compound & case & method & remark & result \\
\hline
gas-phase reaction CoCp2 + Si(NH2)4 → Co(NHSi(NH2)3)Cp + CpH & second reactant: a molecular model of an amino group; surface modeled: silicon nitride & ωB97X-D3(BJ) & - & interatomic distance R(H-C) of the newly created bond in the second product 1.11 Å; Mayer bond order of the new H-C bond in the second product 0.92 \\
the transition state of the gas-phase addition MoO2Cl2 + HCHO → Mo(HCOO)(OH)Cl2 & singlet path, step 2 of 2 & ωB97X-D3(BJ) & - & H–C distance (bond broken in the reaction) 1.46 Å; Mayer bond index of the H-C bond that the reaction cleaves 0.49; distance between the H and O atoms that become bonded in the reaction 1.33 Å; H-O Mayer bond order (bond formed by the reaction) 0.43; distance between the C and O atoms that become bonded in the reaction 1.33 Å; C-O Mayer bond order (bond formed by the reaction) 1.05 \\
reactant complex of the gas-phase reaction HfCpCl3 + cyclo[NHSiH2NHSiH2] → Hf(cyclo[NSiH2NHSiH2])Cl3 + CpH & singlet; second reactant: a molecular model of a silazane ring of two Si; surface modeled: silicon nitride & ωB97X-D3(BJ) & - & distance between the H and C atoms that become bonded in the reaction 2.96 Å; H-C Mayer bond order (bond formed by the reaction) 0.00 \\
the transition state of the gas-phase protolysis Co(CH2CHCH2)(CO)3 + HCOOH → Co(HCOO)(CO)3 + CH3CHCH2 & triplet path & ωB97X-D3(BJ) & - & r(H–C) for the bond being formed 1.56 Å; MBO of the forming H–C bond 0.41 \\
the transition state of the gas-phase silylation Sc(MeCp)3 + SiH4 → Sc(MeCp)2(SiH3) + MeCpH & singlet path; MeCpH: 1-methylcyclopentadiene & ωB97X-D3(BJ) & - & r(H–C) for the bond being formed 1.45 Å; MBO of the forming H–C bond 0.40 \\
the transition state of the gas-phase reaction Hf(MeCp)2(CH3)2 + Si(OH)2(OSiH3)2 → Hf(OSi(OH)(OSiH3)2)(MeCp)(CH3)2 + MeCpH & singlet path; second reactant: a molecular model of a geminal silanol; surface modeled: silica; MeCpH: 1-methylcyclopentadiene & ωB97X-D3(BJ) & - & r(H–C) for the bond being formed 1.38 Å; MBO of the forming H–C bond 0.49 \\
transition state of the gas-phase protolysis Ni(CH2CHCH2)Cp + N2H4 → Ni(CH2CHCH2)(NH2NH) + CpH & singlet path & ωB97X-D3(BJ) & - & r(H–C) for the bond being formed 1.21 Å; MBO of the forming H–C bond 0.68 \\
transition state of the gas-phase reaction Hf(CH3O)3Cp + HOSiH2OSiH2OH → Hf(OSiH2OSiH2OH)(CH3O)3 + CpH & singlet path; second reactant: a molecular model of a pair of neighbouring silanols; surface modeled: silica & ωB97X-D3(BJ) & another of the model's groups binds in the highest saddle, which may lie too low & r(H–C) for the bond being formed 1.38 Å; MBO of the forming H–C bond 0.49 \\
the transition state of the gas-phase protolysis Al(CH3)3 + N2H4 → Al(NH2NH)(CH3)2 + CH4 & singlet path & ωB97X-D3(BJ) & - & r(H–C) for the bond being formed 1.42 Å; MBO of the forming H–C bond 0.45 \\
the transition state of the gas-phase reaction Hf(CH3O)3Cp + SiH3NHSiH3 → Hf(N(SiH3)2)(CH3O)3 + CpH & singlet path; second reactant: a molecular model of an imide bridge; surface modeled: silicon nitride & ωB97X-D3(BJ) & - & r(H–C) for the bond being formed 1.34 Å; MBO of the forming H–C bond 0.57 \\
the transition state of the gas-phase protolysis Ru(EtCp)(dmpd) + HCOOH → Ru(EtCp)(HCOO) + Hdmpd & singlet path; Hdmpd: 2,4-dimethyl-1,3-pentadiene, dmpd: 2,4-dimethylpentadienyl & ωB97X-D3(BJ) & - & r(H–C) for the bond being formed 1.59 Å; MBO of the forming H–C bond 0.30 \\
reactant complex of the gas-phase protolysis Ir(EtCp)(cod) + HCOOH → Ir(HCOO)(cod) + EtCpH & singlet; EtCpH: 1-ethylcyclopentadiene, cod: 1,5-cyclooctadiene & ωB97X-D3(BJ) & - & distance between the H and C atoms that become bonded in the reaction 2.87 Å; H-C Mayer bond order (bond formed by the reaction) 0.00 \\
transition state of the gas-phase protolysis Pt(CH3)3Cp + HCl → Pt(CH3)2CpCl + CH4 & singlet path, step 1 of 2 & ωB97X-D3(BJ) & - & distance between the H and C atoms that become bonded in the reaction 1.26 Å; H-C Mayer bond order (bond formed by the reaction) 0.53 \\
gas-phase reaction HfCpCl3 + SiH(OSiH3)3 → Hf(Si(OSiH3)3)Cl3 + CpH & second reactant: a molecular model of a hydride; surface modeled: silica & ωB97X-D3(BJ) & - & interatomic distance R(H-C) of the newly created bond in the second product 1.11 Å; Mayer bond order of the new H-C bond in the second product 0.92 \\
transition state of the gas-phase protolysis Pt(MeCp)(CH3)3 + HCOOH → Pt(HCOO)(MeCp)(CH3)2 + CH4 & singlet path, step 2 of 2 & ωB97X-D3(BJ) & - & distance between the H and C atoms that become bonded in the reaction 1.14 Å; H-C Mayer bond order (bond formed by the reaction) 0.76 \\
the gas-phase reaction Ru(EtCp)(dmpd) + Si(OH)(NH2)3 → Ru(OSi(NH2)3)(dmpd) + EtCpH & second reactant: a molecular model of a silanol on nitride; surface modeled: silicon nitride; EtCpH: 1-ethylcyclopentadiene, dmpd: 2,4-dimethylpentadienyl & ωB97X-D3(BJ) & - & interatomic distance R(H-C) of the newly created bond in the second product 1.11 Å; Mayer bond order of the new H-C bond in the second product 0.92 \\
the gas-phase reaction HfCpCl3 + Si(NH2)4 → Hf(NHSi(NH2)3)Cl3 + CpH & second reactant: a molecular model of an amino group; surface modeled: silicon nitride & ωB97X-D3(BJ) & - & interatomic distance R(H-C) of the newly created bond in the second product 1.11 Å; Mayer bond order of the new H-C bond in the second product 0.92 \\
reactant complex of the gas-phase reaction Ru(dmpd)2 + Si(OH)4 → Ru(OSi(OH)3)(dmpd) + Hdmpd & singlet; second reactant: a molecular model of a silanol, in a model with no Si-H; surface modeled: silica; Hdmpd: 2,4-dimethyl-1,3-pentadiene, dmpd: 2,4-dimethylpentadienyl & ωB97X-D3(BJ) & - & distance between the H and C atoms that become bonded in the reaction 2.32 Å; H-C Mayer bond order (bond formed by the reaction) 0.04 \\
Al(CH$_{3}$)$_{3}$ + SiH$_{3}$OH → Al(OSiH$_{3}$)(CH$_{3}$)$_{2}$ + CH$_{4}$ transition state (gas phase) & singlet path; second reactant: a molecular model of a lone silanol, in its smallest model; surface modeled: silica & ωB97X-D3(BJ) & - & r(H–C) for the bond being formed 1.54 Å; MBO of the forming H–C bond 0.34 \\
transition state of the gas-phase silylation Ni(CH2CHCH2)Cp + SiH4 → Ni(SiH3)Cp + CH3CHCH2 & triplet path & ωB97X-D3(BJ) & - & r(H–C) for the bond being formed 1.61 Å; MBO of the forming H–C bond 0.33 \\
transition state of the gas-phase protolysis RuCp2 + N2H4 → Ru(NH2NH)Cp + CpH & singlet path & ωB97X-D3(BJ) & - & r(H–C) for the bond being formed 1.40 Å; MBO of the forming H–C bond 0.54 \\
the transition state of the gas-phase protolysis Rh(CH2CHCH2)(CO)2 + HI → RhI(CO)2 + CH3CHCH2 & singlet path, step 2 of 2 & ωB97X-D3(BJ) & - & distance between the H and C atoms that become bonded in the reaction 1.65 Å; H-C Mayer bond order (bond formed by the reaction) 0.29 \\
reactant complex of the gas-phase reaction Hf(CH3O)3Cp + Si(OH)(NH2)3 → Hf(OSi(NH2)3)(CH3O)3 + CpH & singlet; second reactant: a molecular model of a silanol on nitride; surface modeled: silicon nitride & ωB97X-D3(BJ) & - & distance between the H and C atoms that become bonded in the reaction 4.36 Å; H-C Mayer bond order (bond formed by the reaction) 0.00 \\
gas-phase reaction Ru(cyclo[CHCHCHCHN])(EtCp) + Si(OH)4 → Ru(cyclo[CHCHCHCHN])(OSi(OH)3) + EtCpH & second reactant: a molecular model of a silanol, in a model with no Si-H; surface modeled: silica; EtCpH: 1-ethylcyclopentadiene & ωB97X-D3(BJ) & - & interatomic distance R(H-C) of the newly created bond in the second product 1.11 Å; Mayer bond order of the new H-C bond in the second product 0.92 \\